formula & method & smallest cross-interface atomic separation [Å] & interface dipole [eV] \\
\hline
Ag(111) (Fm-3m)/Na₃As(0001) (P6₃/mmc) & r2SCAN+rVV10 & 2.64 & 2.53 \\